First-principles data

Within r2SCAN, the (012) surface of Cr8O21 (P-1) is found to have an adsorption energy of whole CH4 in the try's functional of -0.16 eV.